Simulation summary

Calculations on a (10-11)-oriented rhombohedral Co2CuSn4 surface (R-3m) (3.5 Å thick) with r²SCAN yield a surface energy of 0.93 J/m2.
Calculations on a (001)-oriented orthorhombic TaNiGe surface (Pnma) (3.6 Å thick) with r²SCAN yield a work function of 4.13 eV.
With LDA, we obtain for a (001)-oriented monoclinic ZnSb2 surface (P21/c) (12.9 Å thick) (remark: doubtful: it includes the strain energy of another functional's geometry) a surface energy of 0.56 J/m2.
Calculations on a (001)-oriented orthorhombic Hf2N surface (Pnnm) (6.4 Å thick) with HSE06 yield a density of states within about 0.2 eV of the Fermi level of 0.557 states/eV per atom.
With r2SCAN+D3(BJ)-ATM, we obtain for the point defect Al_{Ge} in rhombohedral GeHfO3 (R3m) (1 out of 7) a net spin moment of the cell of 1 μB and a largest spin moment on one atom of 0.144 μB.
With r2SCAN+rVV10, we obtain for tetragonal Y12In3Al (P4/mmm) a density of states within about 0.4 eV of the Fermi level of 1.158 states/eV per atom.
With HSE06, we obtain for rhombohedral SrMo15 (R-3m) (far configuration) a density of states within about 0.4 eV of the Fermi level of 0.509 states/eV per atom.
Calculations on a (100)-oriented tetragonal SrPd2P4 surface (I4/mmm) (13.8 Å thick) with LDA (remark: doubtful: it includes the strain energy of another functional's geometry) yield a surface energy of 0.74 J/m2.
With AM05, we obtain for monoclinic HfTi2N3 (C2/m) (remark: doubtful: it includes the strain energy of another functional's geometry) a formation energy of -1.82 eV/atom.
With HISS, we obtain for monoclinic Cd2Si2AsP3 (C2) (remark: doubtful: it includes the strain energy of another functional's geometry) an energy of mixing from CdSiP2 and CdSiAs2 in the I-42d structure of 3.754 meV/atom.
Calculations on the (010) surface of Sc3As2 (Pnma) (7.7 Å film) with r2SCAN+D3(BJ) yield a density of states within about 0.2 eV of the Fermi level of 0.763 states/eV per atom.
With r2SCAN+D3(BJ), we obtain for the neutral point defect V_{La} in tetragonal La2ScRh4P3 (P-4m2) (30 atoms per supercell) a density of states within about 0.4 eV of the Fermi level of 0.504 states/eV per atom.
With r²SCAN, we obtain for tetragonal HfZrTi2Pd4Cu4Al4 (I-42m) a density of states within about 0.4 eV of the Fermi level of 0.423 states/eV per atom and an energy of mixing from HfTiPd2Cu2Al2 and ZrTiPd2Cu2Al2 in the P-4m2 structure of 0.099 meV/atom.
With r2SCAN+rVV10, we obtain for tetragonal Zr2NbPt9 (P4/mmm) (remark: doubtful: the average over energy may be far from the value at the Fermi level itself, and can even change the other way) a density of states within about 0.4 eV of the Fermi level of 0.630 states/eV per atom.
Calculations on the neutral point defect v_{O} (4-fold site) in monoclinic HfVO4 (P2/c) (24-atom cell, μi = μi(pure element)) with r2SCAN+D3(BJ) (remark: doubtful: it includes the strain energy of another functional's geometry) yield a formation energy of 5.30 eV.
Calculations on the neutral point defect V_{S} in trigonal Zr6MnS2 (P31m) (27-atom cell, μi = μi(pure element)) with MACE-MPA-0 (machine-learned potential) yield a formation energy of 3.65 eV.
With LDA, we obtain for the point defect Sn_{Ge} in tetragonal MgYGe (I4/mmm) (1 out of 10) a density of states within about 0.4 eV of the Fermi level of 0.361 states/eV per atom.
Calculations on the point defect Si_{As} in tetragonal ScPd4As2 (P42/mnm) (1 out of 8) with HSE06 yield a density of states within about 0.4 eV of the Fermi level of 0.405 states/eV per atom.
Calculations on the point defect La_{Ti} in cubic Laves phase TiCo2 (1 out of 8) with r2SCAN+SOC yield a substitution energy of 1.89 eV.
With r²SCAN, we obtain for hexagonal LaNi3Zn2 (P6/mmm) a lattice constant a of 5.252 Å and a lattice constant c of 3.832 Å.
Calculations on a (001)-oriented monoclinic Ag6Al surface (C2/m) (18.8 Å thick) with LDA (VWN) yield a density of states within about 0.2 eV of the Fermi level of 0.289 states/eV per atom.
With LDA, we obtain for monoclinic Pb2Sn2S2TeSe (C2/m) (remark: doubtful: it includes the strain energy of another functional's geometry) a formation energy of -0.45 eV/atom.
With PBEsol0, we obtain for the point defect Mn_{Si} (site 1 of 3) in hexagonal SiGe (P63mc) (1 out of 18) (remark: doubtful: the moment doesn't fit the electron count, so bands are partly filled on this k-mesh) a calculated gap between filled and empty levels of 0.000 eV, a net spin moment of the cell of 4 μB and a largest spin moment on one atom of 4.006 μB.
Calculations on a (100)-oriented orthorhombic InGaBSb3 surface (Imm2) (8.3 Å thick) with HSE06 (remark: doubtful) yield a calculated band gap of 0.20 eV.
Calculations on the point defect Sn_{Ge} in tetragonal Pt7AlGe2 (I4/mmm) (1 out of 6) with r²SCAN yield a density of states within about 0.4 eV of the Fermi level of 0.388 states/eV per atom.
Calculations on the (001) surface of NbRhNi2 (Pmmn) (13.8 Å film) with HSE06 yield a work function of 4.69 eV.
With PBEsol, we obtain for the (001) surface of CoPt2 (I41/amd) (17.2 Å film) a density of states within about 0.2 eV of the Fermi level of 1.317 states/eV per atom, a spin polarisation near the Fermi level of -52.16 % and a largest spin moment on one atom of 2.100 μB.
Calculations on the (110) surface of CdSbO2Cl (P21/m) (13.2 Å film) with PBEsol yield a calculated band gap of 2.57 eV.
Calculations on tetragonal CaLa4Ag5 (P4/mmm) with r²SCAN yield a density of states within about 0.2 eV of the Fermi level of 0.835 states/eV per atom.
With AK13, we obtain for monoclinic Pb4TeSO10 (Cm) a mean electron effective mass of 0.73 m_e.
Calculations on the neutral point defect In_{Al} (site 2 of 2) in monoclinic Sc4InAl2N7 (Cm) (42-atom cell, μi = μi(pure element)) with r²SCAN yield a formation energy of 3.02 eV.
With r2SCAN+rVV10, we obtain for a sheet of H3CdSI3 (P1) (1 layer) (remark: doubtful) an electron affinity of 2.81 eV.